formula, symmetry, system, method, remark, result
Ti5Al2C3, R-3m, +2% uniaxial strain along [1-100], CHGNet 0.3.0 (machine-learned potential), -, "energy relative to the unstrained cell 2.066 meV/atom; uniaxial stress, positive in tension 2.579 GPa"
LiTlIn2C2, P-6m2, -, GGA-PBEsol, -, formation energy 0.38 eV/atom
WMo3S6Se2, Pm, +0.5% uniaxial strain along [010], GFN1-xTB (tight binding), doubtful: it relaxed to a cell whose proportions differ from the given one's by over 8%, volume 18.1 Å³/atom
Ga4Te3Se, P-3m1, "P-3m1 ordering, 17% unlike pairs", PBE+D3(BJ), -, volume 28.6 Å³/atom